formula & method & shortest distance to an Ru atom at the most stable adsorption site [angstrom] & vertical distance above the outermost atom of the clean surface, at the minimum-energy site [angstrom] & Bader charge at the most stable site [e] & magnitude of the adatom's Hirshfeld magnetic moment (spin only) at the lowest-energy site [Bohr magnetons] & ΔE(hcp − fcc) [eV] \\
\hline
single N atom adsorbed on Ru(0001) & r2SCAN+rVV10 & 1.91 & 1.04 & -0.92 & 0.00 & -0.673 \\